First-principles data

When the HfSi₂C₃(100) surface (space group Imm2) (6.4 Å film) is calculated with HISS, the CBM depth below vacuum is 2.99 eV.

We ran vdW-DF-cx on the (10-10) surface of Rb2NaIrBr6 (space group P-3m1) (19.1 Å film) and found that its CBM depth below vacuum is 3.10 eV.

When the (010) surface of Sr2AlGeP (space group P21/m) (4.2 Å film) is calculated with r2SCAN, the CBM depth below vacuum is 1.81 eV.

When the In₄AlN₅(010) surface (space group Cm) (5.1 Å film) is calculated with r2SCAN, the CBM depth below vacuum is 4.44 eV.

When the KNaTeBr₆(11-20) surface (space group P312) (7.3 Å film) is calculated with LDA, the CBM depth below vacuum is 4.60 eV.

When the Rb₂NaCrF₆(110) surface (space group Fm-3m) (11.9 Å film) is calculated with HSE06, the CBM depth below vacuum is 1.74 eV.

When the CaYCuTe₃(010) surface (space group P2₁/m) (4.2 Å film) is calculated with BLYP, the CBM depth below vacuum is 3.05 eV.

We ran PBEsol on a (100) thin film of strontium trisulfide (about 13 Å thick) and found that its CBM depth below vacuum is 3.98 eV.